Calculated properties

[r2SCAN meta-GGA] InGaZnO4 (amorphous), O atom (bonded to 2 In and 2 Zn; 3.80 Å from the defect) at an O vacancy holding one H (charge -1; as H on metal; the missing O was bonded to 3 In and 1 Zn; nearest metals Zn at 1.6 Å, In at 2.0 Å, In at 2.3 Å, In at 2.5 Å and Ga at 3.6 Å) (remark: such values missed their lab check; a learned potential made the glass; metals trap two of the electrons, and in HSE06 such forms are almost never as stable as charge +1): quadrupole coupling C_Q of ¹⁷O = -1.37 MHz, field-gradient asymmetry η = 0.60
[transition-state theory on optB88-vdW//r2SCAN+rVV10] amorphous SiO2 with 4.1×10¹⁴ OH/cm², reaction O-H* + MoO2Cl2 → O-MoO2Cl* + HCl at a full inhibitor layer of butyl(dimethylamino)dimethylsilane (bound by SiMe2(nBu)(NMe2) + H* → SiC6H15* + C2H7N; 2.1 per nm²), 1.45 nm² cell, gas at 10 Pa (remark: not checked against measurements; one patch of a glass that a learned potential made; the slab has a lower form; with estimated vibrations): Arrhenius activation energy of the reaction from the adsorbed state (400 °C) = 0.91 eV, log10 of the rate constant of the reaction from the adsorbed state in s⁻¹ (400 °C) = 5.5, log10 of the reverse rate constant in s⁻¹ (400 °C) = 10.4, log10 of the reaction probability per collision (400 °C) = -7.0